First-principles data

According to SevenNet-0 (machine-learned potential), cubic Mg-Ru compound MgRu2 in Fd-3m (remark: without LO-TO splitting) has an ω_max(Γ) of 366 cm^-1.